DFT results

PBEsol ΔSCF on r2SCAN+rVV10 geometries predicts that a surface Zn atom (bonded to 2 F and O, and to F of the adsorbate; 1.1 Å below the adsorbate-free surface's top heavy atom) beside reacted WF6 (split into F5W (on O and Zn) and F (on Zn)) on fluorinated wurtzite ZnO(10-10), with 11.9 F per nm² (coverage 0.75 per nm²) (remark: its lab check passed, but had no case like this; the surface is metastable, as it has a lower form; other products may be lower) has a Zn 2p3/2 relative binding energy (substrate line set to zero) of 0.36 eV.